Calculated properties

Crystal	Space group	System	Method	Remark	Result
Pnma BaCO3(101) on I41/a AgTcO4(001)	-	-	r²SCAN+rVV10	-	work of separation 0.591 J/m²; shortest distance across 2.23 Å; interface dipole -1.54 eV
P6₃/mmc MoS₂(0001) on a R3m InSe(0001) substrate	-	-	r²SCAN+rVV10	-	work of separation 0.265 J/m²; shortest distance across 3.40 Å; interface dipole -0.00471 eV
P4₂/nmc HfO₂(101)/P4₂/nmc ZrO₂(101) interface	-	-	r²SCAN+rVV10 with HSE06 band edges	-	valence offset (film less substrate) 0.0764 eV; conduction offset (film less substrate) 0.688 eV
P4/mmm MnGa(001) on a F4̄3m AlP(100) substrate	-	-	r²SCAN+rVV10	-	shortest distance across 2.44 Å
In₂Sc₆B	Fm3̄m	partner: GaN(10-10), face: (3 1 1)	r2SCAN	-	work of adhesion to GaN(10−10) by r2SCAN 2.72 J/m²
R3̄c GaF₃(101̄4) on a Fd3̄m Ge(110) substrate	-	-	r²SCAN+rVV10	-	work of separation 1.02 J/m²; shortest distance across 1.95 Å; interface dipole 2.63 eV
HfNF	R3̄m	partner: Cu(001)	r2SCAN	-	work of adhesion to Cu(001) by r2SCAN 0.17 J/m²
bilayer ZrSiTe	-	-	r²SCAN+rVV10	-	normal stiffness 38.8 GPa/nm; shear stiffness 38.1 GPa/nm; gap between the layers' outermost nuclei 2.96 Å
CaCdHf2O6	R-3	-	r2SCAN	-	formation energy -3.19 eV/atom
I-42d CuAlSe2(110) on P-4m2 AlInP2(112) [zincblende (110)], fit 2	-	-	r²SCAN+rVV10 with HSE06 band edges	-	valence offset (film less substrate) -0.0187 eV; conduction offset (film less substrate) 0.104 eV
Fm3̄m BaTe(100) on a P2₁/c Ba₃As₁₄(001) substrate	-	-	r²SCAN+rVV10	-	work of separation 0.260 J/m²; shortest distance across 3.22 Å; interface dipole -0.306 eV
P3̄m1 PdTe₂(0001) on a P6₃mc CdS(101̄0) substrate	-	-	r²SCAN+rVV10	this method failed a lab check: work of separation	work of separation 0.512 J/m²